{"compound": "CsLiCl2", "space_group": "P4/nmm", "system": "Te_{Cl} (6-fold site), 1 in every 16 substituted", "method": "PBEsol+D3(BJ)", "remark": "doubtful: it includes the strain energy of another functional's geometry", "ΔE_sub [eV]": 4.4}
{"compound": "TaRuRhNi", "space_group": "Pmmm", "system": "Pt_{Ru}, 1 in every 8 substituted", "method": "optB86b-vdW", "remark": "doubtful: it includes the strain energy of another functional's geometry", "ΔE_sub [eV]": -0.9}
{"compound": "rhombohedral barium titanate", "space_group": "R3m", "system": "Si_{O}, 1 in every 21 substituted", "method": "GAM", "remark": "doubtful: it includes the strain energy of another functional's geometry", "ΔE_sub [eV]": 8.7}
{"compound": "In5AlP3As3", "space_group": "P1", "system": "Sb_{P} (site 3 of 3), 1 in every 6 substituted", "method": "PBEsol+D3(BJ)", "remark": "doubtful: it includes the strain energy of another functional's geometry", "ΔE_sub [eV]": 0.8}
{"compound": "LaPt2B", "space_group": "P3212", "system": "Sr substituting for La, 1 in 9", "method": "r2SCAN", "ΔE_sub [eV]": 0.7}
{"compound": "Ca2GeS4", "space_group": "P21", "system": "N_{S} (site 3 of 4), 1 in every 16 substituted", "method": "HSE06", "ΔE_sub [eV]": 3.2}
{"compound": "Pd4In3", "space_group": "R-3", "system": "Sn_{In}, 1 in every 12 substituted", "method": "r²SCAN+SOC", "remark": "doubtful: it includes the strain energy of another functional's geometry", "ΔE_sub [eV]": 0.2}
{"compound": "TaNb3C4", "space_group": "Pm-3m", "system": "W substituting for Ta, 1 in 4", "method": "SevenNet-0 (machine-learned potential)", "ΔE_sub [eV]": 1.9}
{"compound": "chrome carbide", "space_group": "Cmcm", "system": "Sn_{Cr} (site 1 of 2), 1 in every 18 substituted", "method": "MACE-MPA-0 (machine-learned potential)", "ΔE_sub [eV]": 4.6}
{"compound": "FeNiGa2", "space_group": "P4/mmm", "system": "Zn_{Fe}, 1 in every 8 substituted", "method": "r2SCAN", "remark": "doubtful: the cells may be in different spin or electronic states, so their differences needn't come from the stated change", "ΔE_sub [eV]": -1.0}
{"compound": "Sc3Ir2Ni", "space_group": "P-3m1", "system": "Co_{Ir} (site 2 of 3), 1 in every 12 substituted", "method": "PBEsol", "ΔE_sub [eV]": 1.2}
{"compound": "orthorhombic copper germanium selenide", "system": "Cl_{Se} (next to 3 Cu and 1 Ge), 1 in every 15 substituted", "method": "SG4", "remark": "doubtful: it includes the strain energy of another functional's geometry", "ΔE_sub [eV]": 0.3}
{"compound": "Mg3ZnSi2O8", "space_group": "P-3m1", "system": "Ga substituting for Si, 1 in 6", "method": "r2SCAN", "ΔE_sub [eV]": 5.7}
{"compound": "In2SeS", "space_group": "P3m1", "system": "As_{Se} (site 2 of 3), 1 in every 9 substituted", "method": "LDA", "remark": "doubtful: it includes the strain energy of another functional's geometry", "ΔE_sub [eV]": 1.8}
{"compound": "orthorhombic palladium monosilicide", "system": "Ga_{Pd}, 1 in every 16 substituted", "method": "HSE06", "remark": "doubtful: it includes the strain energy of another functional's geometry", "ΔE_sub [eV]": 2.8}
{"compound": "quadruple perovskite LaRu4Cu3O12", "system": "F_{O}, 1 in every 24 substituted", "method": "PBEsol", "ΔE_sub [eV]": -0.1}
{"compound": "MgCd2Se3", "space_group": "P1", "system": "Cl substituting for Se (site 1 of 6), 1 in 12", "method": "r2SCAN", "ΔE_sub [eV]": 0.8}
{"compound": "BeHg3Te4", "space_group": "Amm2", "system": "Au_{Hg} (site 2 of 2), 1 in every 12 substituted", "method": "PBEsol", "ΔE_sub [eV]": 0.5}
{"compound": "In3Ga5P2As6", "space_group": "P1", "system": "Mg_{In} (site 3 of 3), 1 in every 6 substituted", "method": "r2SCAN", "remark": "doubtful", "ΔE_sub [eV]": 0.0}
{"compound": "Mg2B", "space_group": "C2/m", "system": "S substituting for B, 1 in 18", "method": "r2SCAN", "ΔE_sub [eV]": 0.8}
{"compound": "Ca2TaPt3Ge4", "space_group": "C222", "system": "Sb_{Ge} (site 3 of 3), 1 in every 12 substituted", "method": "HSE06", "ΔE_sub [eV]": 0.1}
{"compound": "Hg2SSe", "space_group": "I-42d", "system": "As_{Se}, 1 in every 10 substituted", "method": "r²SCAN+D3(BJ)-ATM+SOC", "ΔE_sub [eV]": 1.3}
{"compound": "In2AlAs3", "space_group": "P63mc", "system": "Sn_{In} (site 1 of 2), 1 in every 16 substituted", "method": "HSE06", "remark": "doubtful: it includes the strain energy of another functional's geometry", "ΔE_sub [eV]": 1.3}
{"compound": "ramsdellite-type titanium dioxide", "system": "Lu_{Ti}, 1 in every 8 substituted", "method": "r2SCAN", "ΔE_sub [eV]": 1.8}